Compound  Space group  Functional  Remark  Energy of formation [eV/atom]  experiment
Cu2HgPbS2Te2  Fmm2  PET-MAD-S 1.6 (machine-learned potential)  -  -0.2  -
Sn3Pb6Si  R3m  PBEsol  -  0.3  -
Zr4Mo  C2/m  PET-OMAD-S (machine-learned potential)  -  0.0  -
cesium tetrachlorozincate (Cs2ZnCl4)  I4/mmm  r²SCAN  -  -1.9  Cs2ZnCl4 (Pnma): formation enthalpy = -1340.5 kJ/mol (298.2 K, solution calorimetry)
Al2SSe2  Imm2  PBEsol+D4  -  -0.9  -
In2AlGaSe6  P1  PET-OMat-S (machine-learned potential)  -  -0.6  -
Au3InSb2  I4/mmm  HSE06  doubtful: it includes the strain energy of another functional's geometry  -0.1  -
GaAl2P3  Immm  SCAN  doubtful: it includes the strain energy of another functional's geometry  -0.2  -
GaIn3As4  P2/m  PBEsol  -  0.0  -
MgHg4S3Te2  R3m  HSE06  -  -0.4  -
MgYAu2Zn2  P-3m1  HSE06  doubtful: it includes the strain energy of another functional's geometry  -0.6  -
Mg2HgZn5S8  P3m1  PBEsol+D3(BJ)  -  -0.9  -